1. CdZn3S2Se2 [R3m], V_Zn^0 (next to 4 S), 32-atom cell, from the pure elements: hybrid DFT (HSE06) (remark: doubtful: it includes the strain energy of another functional's geometry) ΔE_f 5.22 eV
2. MgZn3STe3 [Amm2], Br_S, 1 in 4: DFT (r2SCAN) lattice parameter a 4.346 Å, unit-cell edge length b 8.573 Å, cell parameter along the c axis 12.18 Å, average distance from the dopant site to its 4 nearest neighbors 2.905 Å, relative change in mean atomic volume 3.507 %
3. Pt3In4 [R-3m], Cd_In (7-fold site), 1 in 16: DFT-PBEsol DOS near E_F (about ±0.4 eV) 0.408 states/eV per atom
4. Mo3Co3Al2(10-10) surface [R32], 4.0 Å film: HSE12s DOS near E_F (about ±0.2 eV) 0.664 states/eV per atom
5. Sc2HfNiCu2Al3(010) surface [Amm2], 17.9 Å film: HISS calculated VBM–CBM gap 0.00 eV
6. Ge2HfTiO6(11-20) surface [R3m], 8.4 Å film: HISS E_vac − E_VBM 4.97 eV
7. K4AgCl5(110) surface [I4], 13.5 Å film: DFT (r2SCAN) E_vac − E_VBM 4.72 eV
8. In3Ga2P3Sb2 [Cm], (010) surface, 4.2 Å film: PET-OMat-S (machine-learned potential) γ_surf 0.36 J m-2
9. Hf3Rh2PdGaAl2 [Amm2], (010) surface, 12.4 Å film: DFT-PBEsol work function φ 4.26 eV
10. BiSbSeTe2 [Cm], nanosheet, 2 layers: r2SCAN+D3(BJ) (remark: doubtful) electron affinity (EA) 4.40 eV
11. In2GeSiO7 [Cm], Pb_In, 1 in 6: DFT (LDA) calculated largest E_g near the Fermi energy 1.632 eV, calculated HOMO-LUMO gap 0.000 eV
12. FePd5Cu6(001) surface [Immm], 5.7 Å film: DFT (r2SCAN) net magnetization 0.34 μ_B/atom